First-principles data

Crystal  Symmetry  System  Method  Remark  ¹³⁹La Fermi contact hyperfine coupling [MHz]  ¹³⁹La dipolar hyperfine term A_dip (A∥ = A_iso + 2A_dip) [MHz]
hexagonal La₂O₃  No. 164  Hf_La–V_O complex, charge 0, spin 1/2, on the O site with 4 La at a mean 2.39 Å, about Cs symmetry, nucleus: La with 7 O at 2.36 to 2.70 Å, 3.76 Å from the atom with the most spin  DD-PBE0 on HSE06 geometries  hardly checked against measurements for such a metal; this charge is never the stable one; the orbital term is left out, and may be large; the isotropic part lacks core polarization  13.9  1.88